Within r2SCAN+rVV10//rev-vdW-DF2, further F atom added to Mo(321) with an existing F coverage of 5.4 atoms nm⁻² (slab cell with a surface area of 1.11 nm²) (remark: the same calculation in rev-vdW-DF2 missed its lab check on clean surfaces) is found to have an energy of adsorption (negative = exothermic) of -5.08 eV and an adsorption energy difference from the bare surface (positive if weaker) of 0.72 eV.